DFT results

When the hydrogen adatom on the (10-15) face of ruthenium with a pre-existing adlayer of 2.4 2,4-pentanedionate ligands per nm² (1.69 nm² cell, acac: acetylacetonate) is calculated with rev-vdW-DF2, the d_min(H–Ru), adsorbate H to surface Ru is 1.87 angstrom.